First-principles data

* ordered InSe0.5S0.5, two-dimensional structure: r2SCAN+D3(BJ) theoretical E_gap 2.15 eV
* Bi2 Sb1 Te3 in P-3m1: rSCAN (remark: doubtful: it includes the strain energy of another functional's geometry) E_form 0.00 eV per atom
* N3 Sc2 Y1 in P-3m1: PBE E_form -1.81 eV per atom
* Al3GaO6 in R3: PBEsol electron effective mass 0.36 m0
* Sc2ZnPb in P4/mmm, +1.5% uniaxial strain along [100]: LDA electronic DOS in a window of about ±0.2 eV centered on the Fermi energy 0.668 states/eV per atom, mean Fermi speed 3.068 10⁵ m/s
* Ba1 Ca1 Mg2 O4 in P4/mmm: PBEsol harmonic mean of the directional hole effective masses 0.941 m0
* Ba1 Ca2 Sb2 in P-3m1, on the lattice of BaCa2Bi2: HSE06@PBE theoretical minimum direct band gap 2.201 eV
* Ag1 B4 Ge1 in Pmmm: MACE-MPA-0 (machine-learned potential) frequency of the lowest Γ-point optical mode (negative values denote imaginary frequencies) -221.3 1/cm
* Te1 Zn1 in F-43m, -1.5% biaxial strain in the (001) plane: PBE frequency of the lowest Γ-point optical mode (negative values denote imaginary frequencies) 176.3 1/cm
* Co in Fd-3m: RPBE electronic DOS in a window of about ±0.2 eV centered on the Fermi energy 1.103 states/eV per atom, spin polarization near EF -73.79 %, maximum local spin moment 1.899 μ_B; vs measured: Co (phase not stated): ordered moment 1.71 μB (for Co, spin moment, 3d plus 4s, neutron diffraction)
* Al3 P8 V3 in R3: PET-OMat-S (machine-learned potential) elastic constant C44 16.29 GPa
* Cr1 N6 Nb1 Ti4 in P-3m1: HSE06 maximum local spin moment 2.627 μ_B
* S2 Se2 Sn1 Ti1, two-dimensional structure: rev-vdW-DF2 electron work function 6.05 eV
* B7 In1 N8 in Imm2: LDA (remark: doubtful: the gap is so narrow that the bands may be crossed or inverted) theoretical minimum direct band gap 0.320 eV
* Pb3 Se4 Sn1 in P4/mmm, +1.6% uniaxial strain along [110]: GFN1-xTB (tight binding) energy difference ΔE with respect to the unstrained lattice 5.576 meV per atom, uniaxial stress (tension positive) 4.338 GPa
* SrCaZr2O6 in Cmmm: r2SCAN+rVV10 frequency of the lowest Γ-point optical mode (negative values denote imaginary frequencies) -110.6 1/cm
* Ge2 Ni3 Pt1 Si2 in Pm: LDA electronic DOS in a window of about ±0.2 eV centered on the Fermi energy 0.287 states/eV per atom
* Mg1 N4 Si2 Zn1 in P2_1, +1.6% uniaxial strain along [100]: PBE0@PBE theoretical minimum direct band gap 6.130 eV
* KCuH2O2 in C2, at 5 GPa: HSE06 theoretical E_gap 4.29 eV
* Co2 P2 Ti1 Zr1 in P-4m2: PBEsol elastic constant C13 122.6 GPa, elastic constant C33 326.1 GPa, elastic constant C44 94.96 GPa, Poisson's ratio (Voigt–Reuss–Hill average) 0.279, aggregate compressional wave velocity VP 7.159 km s⁻¹, shear sound speed (polycrystalline) 3.966 km s⁻¹
* Ce2TiO6 in P-3m1: BLYP+U (remark: without LO-TO splitting) highest Γ-point phonon frequency 564 1/cm
* Bi1 Mg1 in P-6m2, +2% biaxial strain in the (0001) plane: PBEsol volume 26.9 Å3/atom
* half-Heusler ScPtSb: rev-vdW-DF2 electron effective mass 1.15 m0
* H6 Pt1 Rb2 in Fm-3m: r²SCAN G_Hill 7.71 GPa, Hill-averaged Young's modulus 19.95 GPa, elastic constant C11 25.85 GPa, elastic constant C12 11.25 GPa, elastic constant C44 7.99 GPa
* InGa2P2As in Imm2, -1.2% uniaxial strain along [100]: PBEsol energy difference ΔE with respect to the unstrained lattice 1.201 meV per atom, uniaxial stress (tension positive) -1.351 GPa
* Co2 Fe3 Rh1 in Pmma, +0.8% uniaxial strain along [001]: PBE lattice constant a 5.784 Å, cell length b 2.887 Å, c lattice constant 8.796 Å, density 8.781 g/cm^3, average nearest-neighbor distance ⟨dNN⟩ 2.488 Å, shortest Co nearest-neighbour distance 2.451 Å
* In2 Mg1 O6 Si1 in P-6m2: GW (G₀W₀@PBE) theoretical E_gap 1.26 eV
* C8 Pb1 Si7 in R3m, -1% biaxial strain in the (0001) plane: GFN1-xTB (tight binding) theoretical E_gap 1.27 eV
* N3 Nb1 Ti2 in I4/mmm, +0.75% biaxial strain in the (001) plane: LDA electronic DOS in a window of about ±0.2 eV centered on the Fermi energy 0.422 states/eV per atom, energy difference ΔE with respect to the unstrained lattice 2.467 meV per atom, mean biaxial stress (tension positive) 5.663 GPa
* Bi1 Cl9 Sb1 Tl3 in P3m1: PBE volume 34.9 Å3/atom
* orthorhombic tridymite (SiO2) in C222_1, -4.5% uniaxial strain along [010]: PET-OMAD-S (machine-learned potential) energy difference ΔE with respect to the unstrained lattice 5.428 meV per atom, uniaxial stress (tension positive) -2.478 GPa
* Fe2 Pd3 Pt3 in P4mm: PET-OMat-S (machine-learned potential) frequency of the lowest Γ-point optical mode (negative values denote imaginary frequencies) 83.75 1/cm